Simulation summary

Within r2SCAN+rVV10, a freestanding (011)-oriented ZrO2 thin film 10 cation layers thick, cut from the ferroelectric orthorhombic Pca2_1 phase (bare slab, polar direction along c) (remark: the same calculation in HSE06 missed its lab check; it may have no barrier to the lower form; only metastable; the k-mesh can miss a band edge) is found to have an ionisation energy (from the bulk band edge, polarization's positive face) of 5.44 eV and an ionisation energy (from the bulk band edge, polarization's negative face) of 7.37 eV.

Within HSE06 on r2SCAN+rVV10 geometries, a free-standing (100) film of 6 cation layers cut from antipolar orthorhombic (Pbca) Hf0.5Zr0.5O2 (indexed on a 10.0 × 5.2 × 5.1 Å cell, Hf and Zr in alternate planes, with 1 × (O added as a peroxide) on each face per 27 Å² cell) (remark: not checked against measurements; the k-mesh can miss a band edge) is found to have an ionisation energy (mean of both faces) of 8.09 eV, an electron affinity (mean of both faces) of 2.76 eV and a calculated band gap (counting any surface states) of 5.3 eV.